Calculated properties

compound, space group, functional, remark, energy of mixing from AgF and KF in the P63/mmc structure [meV/atom]
K3AgF4, "P6_3/mmc, no. 194", r2SCAN, doubtful: the cell and its end members may not have kept one structure, 28.85